rhombohedral AgSbSeS (space group No. 160) by HSEsol -> calculated smallest direct gap 1.253 eV, harmonic average of the effective mass of holes over crystal directions 0.236 mₑ
trigonal In2Al4As5Sb (space group No. 156), on the lattice of In2Al4P5Sb by PBEsol -> electron effective mass 0.33 mₑ